Calculated properties

Q: What does r2SCAN+rVV10 give for KBi2OS2Cl in P4/nmm?
A: The net magnetization is 0.00 μB/atom.

Task: estimate the DFT (r2SCAN) result for Nb10O23 in C2/m (remark: the magnetic order is undecided).
Answer: net magnetization 0.03 μB/atom

Task: estimate the DFT (r2SCAN) result for Cs2BeAlTiO4(AsO4) in Pc.
Answer: net magnetization 0.00 μB/atom

Q: What does DFT (PBEsol) give for TlLaO3 in Pnma?
A: The net magnetization is 0.00 μB/atom.

Task: estimate the r2SCAN+rVV10 result for SrCa3SiTe2 in C2.
Answer: net magnetization 0.00 μB/atom

Q: What does DFT (r2SCAN) give for NaSr4O4F in I4/m?
A: The net magnetization is 0.00 μB/atom.

Task: estimate the DFT (r2SCAN) result for Nb4MoGe3 in I4/mcm.
Answer: net magnetization 0.00 μB/atom

Task: estimate the DFT (r2SCAN) result for lead hafnium oxide in P2_1/c.
Answer: net magnetization 0.00 μB/atom

Q: What does r2SCAN+rVV10 give for Sc4N3Br in P6_3/mmc?
A: The net magnetization is 0.00 μB/atom.

Task: estimate the DFT (r2SCAN) result for Co2Zn3 in P4_132.
Answer: net magnetization 0.63 μB/atom

Task: estimate the DFT (r2SCAN) result for CoSc5Nb6O24 in P-1.
Answer: net magnetization 0.00 μB/atom

Q: What does DFT (r2SCAN) give for Zr32Au14C16PS in P2_1/m?
A: The net magnetization is 0.00 μB/atom.

Task: estimate the DFT (r2SCAN) result for MgInF5 in P-1.
Answer: net magnetization 0.00 μB/atom

Task: estimate the DFT (r2SCAN) result for TlLaW2O8 in P2.
Answer: net magnetization 0.00 μB/atom

Task: estimate the DFT (r2SCAN) result for Lu2PtGe6 in Cmce.
Answer: net magnetization 0.00 μB/atom

Q: What does r2SCAN+rVV10 give for NaGa5S8 in P-42m?
A: The net magnetization is 0.00 μB/atom.